RPBE//rev-vdW-DF2 predicts that SiN adsorbed on the Rh (211) facet (remark: the same calculation in rev-vdW-DF2 missed its lab check) has a formation energy (against NH3(g), SiH4(g) and H2(g)) of -0.91 eV.
r2SCAN+rVV10 predicts that MeCHO adsorbed on bare monoclinic WO3(001) (associative (non-dissociative) adsorption at 0.92 nm⁻²) has a shortest bond from adsorbate O to surface W of 2.26 Å, a largest change in C-O bond length on adsorption of 0.023 Å, a largest change in C-C bond length on adsorption of -0.022 Å and a largest change in C-H bond length on adsorption of -0.015 Å.
GGA-PBEsol predicts that F in an interstitial site at the commensurate Al3Sc(111)/TaN(0001) interface, TaN in the WC-type structure with Ta termination (area per solute 0.87 nm², supercell with 1:4 surface cells, rotation angle 0°, in-plane strains in TaN of -1.6% and -1.6%) (remark: the same calculation in r2SCAN missed its lab check; an idealized interface, with no sites tried inside the TaN; the conductor would break within itself first) has a Rice-Wang change in the work of separation per solute atom (negative if embrittling) (solute on the TaN fracture surface) of -2.62 eV.
RPBE//rev-vdW-DF2 gives the reaction Co(iPr-dad)2(g) + Al(CH3)3(g) → CoAl(s) + 5 CH3CCH(g) + 4 HCN(g) + 17/2 H2(g) (iPr-dad: 1,4-diisopropyl-1,4-diazabutadiene) (remark: this method missed its lab check, putting depositions too far uphill) an electronic reaction energy of 14.80 eV, a reaction free energy with each gas at 1 bar (200 °C) of 1.67 eV, a reaction free energy with each gas at 1 bar (300 °C) of -0.57 eV and a reaction free energy with each gas at 1 bar (400 °C) of -2.82 eV.
r2SCAN+rVV10 gives one Cl2 molecule in a-C:H with 36 at.% H (modeled as C96H54) (most favorable site in one cell, center to nearest glass atom 1.62 Å before insertion, shortest contact after insertion 2.01 Å for Cl–H, no thermal motion) (remark: the glass is a bond-switching model; for the intact gas, which may also react with the glass) a harmonic wavenumber of the guest with the glass held still (highest mode) of 390 cm-1, a harmonic wavenumber of the guest with the glass held still (2nd highest mode) of 330 cm-1, a harmonic wavenumber of the guest with the glass held still (3rd highest mode) of 170 cm-1, a harmonic wavenumber of the guest with the glass held still (4th highest mode) of 160 cm-1, a harmonic wavenumber of the guest with the glass held still (5th highest mode) of 130 cm-1 and a harmonic wavenumber of the guest with the glass held still (6th highest mode) of 60 cm-1.
a mean-field microkinetic model on r2SCAN+rVV10//rev-vdW-DF2 (worse than guessing on published processes) gives thermal atomic layer deposition of NiSi on the Ni/Si-terminated NiSi(111) surface with sequential pulses of allyl(cyclopentadienyl)nickel and SiH3N(CH3)2 (doses: 10 Pa for 2 s then 100 Pa for 10 s, with 5 s purges) (remark: this model missed its lab check; the model has no sink for the precursor's carbon, so any that stays limits growth; no growth of NiSi, with solid Si3N4 favoured; that may be false, as this functional puts deposition too far uphill; not yet steady) a net Ni growth per cycle (100 °C) of 0.0086 atoms/nm², a net Si growth per cycle (100 °C) of 0.040 atoms/nm², a net Ni growth per cycle (200 °C) of 0.0078 atoms/nm² and a net Si growth per cycle (200 °C) of 0.016 atoms/nm².
optB88-vdW//rev-vdW-DF2 predicts that decomposition of adsorbed RuH2(PF3)2 to adsorbed RuH2(PF3) and adsorbed PF3 on the Ru(0001) surface (remark: this method puts whole depositions too far uphill; a ligand is bound by another atom than usual) has a reaction energy (each species adsorbed separately) of 0.05 eV.
r2SCAN+rVV10 predicts that a single Ir adatom on fcc Co(100) (remark: this method missed its lab check on barriers; probably depends on the cell's size) has a barrier for exchange with a surface atom of 1.806 eV.
GGA-PBEsol predicts that a single Cu adatom on Cu(111) under 3% of biaxial compression (remark: the same calculation in r2SCAN+rVV10 missed its lab check on metal adatoms) has an adsorption energy from the free atom (negative if bound) of -3.095 eV.
PBEsol (partly with r2SCAN force constants) + T-matrix and Boltzmann transport predicts that Ta on Hf's site in monoclinic HfO2 (P21/c) (charge +1, no free-carrier scattering, 1e20 defects/cm³, averaged over directions) (remark: the same calculation in r2SCAN missed its lab check on dopants that give free carriers; the change in the bonds probably reaches beyond the atoms calculated; the host's anharmonic force constants fit less well than usual) has a lattice thermal conductivity at 300 K (with only the defect's mass change) of 13.1 W/(m K).
HSE06 on r2SCAN+rVV10 geometries gives polar o-ZrO2 co-doped on the cation sublattice with In (12.5%) and Nb (12.5%) (stress-free, one Zr24In4Nb4O64 SQS, most favourable unconstrained ferroelectric reversal path identified in a cell of 32 f.u.) (remark: not checked against measurements) a switching barrier of 19.2 meV per formula unit.
scalar-relativistic r2SCAN gives the C–Mo pair (neutral atoms, isolated) (unrestricted formalism, lowest electronic state obtained) a net number of unpaired spins (0.125 Å apart) of 0.00, a net number of unpaired spins (0.15 Å apart) of 0.00, a net number of unpaired spins (0.2 Å apart) of 0.00, a net number of unpaired spins (0.25 Å apart) of 0.00, a net number of unpaired spins (0.3 Å apart) of 0.00 and a net number of unpaired spins (0.35 Å apart) of 0.00.
ωB97M-V//ωB97X-D3(BJ) gives the gas-phase dissociative electron attachment e⁻ + Sn(CH2tBu)Cl3 → Sn(CH2tBu)Cl2⁻ + Cl (remark: not checked against measurements) a thermochemical threshold energy at 0 K of 0.69 eV.
ωB97M-V//ωB97X-D3(BJ) predicts that Cl atom elimination from InCl2(NSi2H6) upon gas-phase electron capture to leave the InCl(NSi2H6)⁻ anion (remark: not checked against measurements) has a thermochemical threshold energy at 0 K of 0.55 eV.
r2SCAN + a Boltzmann size-effect model predicts that NiAs-type BiPt ((10-10)-oriented single crystal, current in the (10-10) plane at 90° to [-12-10], completely diffuse boundary scattering at the surfaces) (remark: not checked against measurements; its bulk resistivity comes from a calculation that missed its lab check) has a square-wire resistivity at 295 K (5 nm wide) of 45.6 μΩ cm, a square-wire resistivity at 295 K (10 nm wide) of 30.0 μΩ cm and a square-wire resistivity at 295 K (20 nm wide) of 21.8 μΩ cm.
ωB97M-V//ωB97X-D3(BJ) predicts that the gas-phase dissociation SnH(OMe) → Sn(OMe) + H (remark: not checked against measurements) has a bond dissociation energy at 0 K of 2.68 eV.
r2SCAN meta-GGA predicts that an In atom (bonded to 5 O; 3.86 Å from the defect) at interstitial H (charge -1; as a hydroxyl; nearest metals In at 2.7 Å, In at 2.7 Å, In at 2.9 Å, In at 3.1 Å and Zn at 3.1 Å) in amorphous In-Zn oxide (In:Zn = 1:1) (remark: such values missed their lab check, which had only other elements; a learned potential made the glass; it may ionize in a larger cell; metals trap two of the electrons, and in HSE06 such forms are almost never as stable as charge +1; includes a lasting rearrangement of the glass) has a quadrupole coupling C_Q of ¹¹⁵In of 307 MHz and a field-gradient asymmetry η of 0.87.
HSE06 on r2SCAN geometries gives an O atom (bonded to 3 In; 2.98 Å from the defect) at an O vacancy holding one H (charge -1; as H on metal; the missing O was bonded to 3 In and 1 Ga; nearest metals In at 2.0 Å, Ga at 2.1 Å, In at 2.5 Å, In at 3.3 Å and In at 3.6 Å) in non-crystalline In-Ga oxide of metal composition In:Ga = 3:1 (remark: such values missed their lab check; a learned potential made the glass; it may ionize in a larger cell; metals trap two of the electrons, and in HSE06 such forms are almost never as stable as charge +1; includes a lasting rearrangement of the glass) a quadrupole coupling C_Q of ¹⁷O of 5.85 MHz.
RPBE//rev-vdW-DF2 predicts that the reaction SiC* → C* + Si* on Ir(211) (remark: not checked against measurements) has a reaction energy (each species adsorbed separately) of -0.89 eV.
rev-vdW-DF2//r2SCAN+rVV10 predicts that RuO4 adsorbed on a full inhibitor layer of octylphosphonic acid (bound by OctPO3H2 + NH2* → PC8H18O3* + NH3; 4.3 per nm²), less one molecule per cell, on non-crystalline Si3N4 with 4.3 surface NH2 and 4.3 surface NH per square nanometer (1.16 nm² periodic slab model) (remark: not checked against measurements; one patch of a glass that a learned potential made; the reference layer relaxed to a lower form; the slab has a lower form) has a molecular adsorption energy (negative if bound) of -0.30 eV.
HSE06 on r2SCAN geometries predicts that an O atom (bonded to 2 Ga and 1 Zn at 1.82 to 2.09 Å) in non-crystalline Ga-Zn oxide of metal composition Ga:Zn = 5:1 (sample 2, generated by quenching, no defect introduced) (remark: such values missed their lab check; a learned potential made the glass) has a quadrupole coupling C_Q of ¹⁷O of 6.02 MHz.
r2SCAN meta-GGA predicts that an O atom (of a hydroxyl; neighbours Ga at 2.01 Å (which has 5 O), Zn at 2.05 Å (5 O), Ga at 2.14 Å (5 O); H at 1.000 Å; 1.0 Å from the defect) at interstitial H (charge -1; as a hydroxyl; nearest metals Zn at 2.5 Å, Ga at 2.5 Å, Ga at 2.6 Å, Ga at 2.8 Å and Ga at 3.2 Å) in amorphous In-Ga-Zn oxide (In:Ga:Zn = 2:3:1) (remark: not checked against measurements; a learned potential made the glass; metals trap two of the electrons, and in HSE06 such forms are almost never as stable as charge +1; without the cell's charged background, about 0.2 eV higher per unit of positive charge; with the core hole its sign may differ) has an initial-state O 1s binding-energy shift (relative to its element's mean in the defect-free film) of 0.77 eV and an initial-state O 1s binding-energy shift (relative to the same atom without the defect) of 1.19 eV.
PBE0-D3(BJ)//ωB97X-D3(BJ) predicts that the gas-phase dissociative ionization e⁻ + SiMeBr2 → SiBr2⁺ + CH3 + 2 e⁻ (remark: not checked against measurements) has a thermochemical threshold energy at 0 K of 11.28 eV.
r2SCAN meta-GGA predicts that an In atom (with a share of the trapped electrons; neighbours O at 2.10, 2.19, 2.20 and 2.24 Å; nearest metal In at 2.99 Å; 2.86 Å from the defect) at interstitial H (charge -1; as a hydroxyl; nearest metals Ga at 2.3 Å, Zn at 2.5 Å, In at 2.7 Å, In at 2.8 Å and Zn at 2.8 Å) in amorphous In-Ga-Zn-O (In:Ga:Zn = 2:1:1) (remark: a learned potential made the glass; it may ionize in a larger cell; metals trap two of the electrons, and in HSE06 such forms are almost never as stable as charge +1; includes a lasting rearrangement of the glass) has a gain of s electrons in the atom's sphere (relative to the same atom without the defect) of 0.12.
ωB97M-V/C-PCM//B3LYP-D4 predicts that the aqueous cleavage of the Si-O bond of Si(OH)2(O⁻)-OSiH3 (a cluster model of SiO2 in an alkali) by water (3 further explicit waters, in pure water, associative path) (remark: this method missed its lab check) has a Gibbs energy of the reactant complex relative to the separated reactants (25 °C) of -30.1 kJ/mol, a Gibbs energy of the first transition state relative to the separated reactants (Si-O forms, 25 °C) of 19.3 kJ/mol, a Gibbs energy of the intermediate relative to the separated reactants (adduct, 25 °C) of -8.0 kJ/mol, a Gibbs energy of the second transition state relative to the separated reactants (Si-O breaks, 25 °C) of 17.8 kJ/mol and a Gibbs energy of the product complex relative to the separated reactants (25 °C) of -31.7 kJ/mol.
ωB97M-V//ωB97X-D3(BJ) gives gaseous TaCl5(NHMe2) (name: pentachloro(dimethylamine)tantalum) a Ta 5d share of the extra electron's orbital in the relaxed anion of 70 %, a Cl 3p share of the extra electron's orbital in the relaxed anion of 23 %, a share of the extra electron's orbital in the relaxed anion that lies outside the free atoms' occupied shells of 7 % and a root-mean-square radius of the extra electron's orbital in the relaxed anion of 1.7 Å.
PBE0-D3(BJ) on r2SCAN+rVV10 geometries gives one NO molecule in SiO2 in the amorphous state (at the migration bottleneck of one glass model, inside a ring with 7 Si and 7 O members, centred 2.07 Å from the nearest atom before gas insertion, tightest contact 2.58 Å from guest N to host O) (remark: not checked against measurements; a learned potential made the glass; the search can miss sites where the gas takes an electron or reacts) a barrier to permeation (highest point of the easiest path through the glass, relative to the free gas) of 0.68 eV and a barrier to diffusion (highest point of the easiest path through the glass, relative to the lowest site) of 0.94 eV.
RPBE//r2SCAN+rVV10 gives the removal of one surface atom as Ag(g) on silver (100) surface, bare before adsorption, with 0.8 × 10¹⁴ Cl atoms/cm² adsorbed (in-plane supercell area: 1.33 nm2) (remark: not checked against measurements; an upper bound) a removal energy (at the easiest site found, with any ligands taken from the surface) of 2.19 eV.
harmonic transition-state theory on r2SCAN+rVV10//rev-vdW-DF2 predicts that the reaction Al(CH3CH(CH2)CH3)3Cl* → Al(CH3CH(CH2)CH3)3* + Cl* on Al-terminated Al3Ti(110) (remark: the same calculation in rev-vdW-DF2 missed its lab check on barriers; only an estimate, as no saddle converged) has a log10 of the forward rate constant in s⁻¹ (200 °C) of 7.1, a log10 of the forward rate constant in s⁻¹ (300 °C) of 8.2, a log10 of the forward rate constant in s⁻¹ (400 °C) of 8.9 and a log10 of the backward rate constant in s⁻¹ (300 °C, per site at unit coverages) of 9.1.
r2SCAN with HSE06 band edges predicts that the Cr interstitial in tetragonal perovskite TiBaO3 (growth conditions chosen to minimise the dopant's formation energy, Cr chemical potential 0 eV referenced to the element) (remark: the perfect host is probably unstable at 0 K; a lower state may be missing; not checked against measurements) has a formation energy with Fermi level at valence band top (charge +5) of -5.96 eV, a formation energy with Fermi level at valence band top (charge +4) of -5.34 eV, a formation energy with Fermi level at valence band top (charge +3) of -4.49 eV, a formation energy with Fermi level at valence band top (charge +2) of -2.93 eV and a formation energy with Fermi level in mid gap of 0.38 eV.
r2SCAN on PBEsol geometries gives amorphous-phase Al3Hf (liquid-quenched) (remark: a learned potential made the glass) a density of states at the Fermi level of 0.43 states/(eV atom) and an energy above the I4/mmm crystal of 0.235 eV/atom.
harmonic transition-state theory on r2SCAN+rVV10//rev-vdW-DF2 predicts that the dissociation of adsorbed WOF2 into adsorbed WOF and F on W(110) (remark: the same calculation in rev-vdW-DF2 missed its lab check on barriers) has a log10 of the forward rate constant in s⁻¹ (200 °C) of 10.7, a log10 of the forward rate constant in s⁻¹ (300 °C) of 11.1, a log10 of the forward rate constant in s⁻¹ (400 °C) of 11.3, a log10 of the backward rate constant in s⁻¹ (300 °C, per site at unit coverages) of 8.2 and a log10 of the reaction probability per collision from the gas (300 °C) of 0.0.